Simulation summary

amorphous InGaZnO4 (cooled at 270 K/ps), In atom (neighbours O at 2.07, 2.13, 2.19, 2.20, 2.20 and 2.45 Å; nearest metal Zn at 2.93 Å; 4.3 Å from the defect) at interstitial H (charge 0; as H on metal; nearest metals Zn at 1.8 Å, Zn at 2.0 Å, In at 2.3 Å, Ga at 2.7 Å and Ga at 3.1 Å) by r²SCAN (remark: a learned potential made the glass; this method's Ga and In couplings were 30 to 70% too small in two measured radicals; the isotropic part lacks core polarization; this form is never the stable one in HSE06) => isotropic hyperfine constant A_iso of ¹¹⁵In -57.7 MHz, principal hyperfine parameter Aii of ¹¹⁵In (smallest in magnitude) -52.8 MHz, A_mid(¹¹⁵In) (hyperfine principal value of intermediate magnitude) -59.6 MHz, largest-magnitude principal value of the ¹¹⁵In hyperfine tensor -60.6 MHz